Within r2SCAN+U, a (10-3) slab of MnAl2(PO4)2(OH)2·8H2O [P-1] (terminated by 2 O over O2H6) is found to have a tensile surface stress τ averaged over in-plane directions of 0.7 N/m.

A (111) slab of CsCl-type cobalt aluminide (terminated by half a plane of Co over Al) was studied in r²SCAN, where its tensile surface stress τ averaged over in-plane directions equals 2.5 N/m.

Within r²SCAN, a (001) slab of AgYSe2 [P-421m] (terminated by 2 Se over Y) is found to have a tensile surface stress τ averaged over in-plane directions of 1.0 N/m.

The (100) surface of C20H26O16Zn2 [P-1] (ending in Zn over O) was studied in r2SCAN+rVV10, where its tensile surface stress τ averaged over in-plane directions equals -0.1 N/m.

Within r²SCAN, a (110) slab of half-Heusler SnCuMg (terminated by SnCuMg over SnCuMg) is found to have a tensile surface stress τ averaged over in-plane directions of 0.7 N/m.

Within r²SCAN, the (001) surface of Sr2Cu3O4Cl2 [I4/mmm] (ending in half a plane of Cl over Sr) is found to have a tensile surface stress τ averaged over in-plane directions of 0.2 N/m.

Within r²SCAN, a (111) slab of InCa6O8 [Fm-3m] (terminated by half a plane of Ca over O) is found to have a tensile surface stress τ averaged over in-plane directions of -1.2 N/m.

A (120) slab of FeCu2SiS4 [Pmn21] (terminated by CuS over FeS and CuS) was studied in r²SCAN, where its tensile surface stress τ averaged over in-plane directions equals 0.0 N/m.

A (110) slab of Ta3TiC4 [Pm-3m] (terminated by half a plane of Ta2C2 over TiTaC2) was studied in r²SCAN, where its tensile surface stress τ averaged over in-plane directions equals 2.2 N/m.

Within r²SCAN, a (20-1) slab of Ta5TiC4 [C2/m] (terminated by half a plane of Ta over 2 C) is found to have a tensile surface stress τ averaged over in-plane directions of 3.5 N/m.

The (110) surface of rock-salt YP [Fm-3m] (ending in YP over YP) was studied in r²SCAN, where its tensile surface stress τ averaged over in-plane directions equals 0.9 N/m.

A (111) slab of ReYbSr2O6 [Fm-3m] (terminated by half a plane of Yb over SrO3) was studied in r²SCAN, where its tensile surface stress τ averaged over in-plane directions equals 1.5 N/m.